{"compound": "TiVP2", "space_group": "No. 44", "system": "+1.6% biaxial strain parallel to (010)", "method": "r2SCAN", "net spin moment [μB per atom]": 0.21}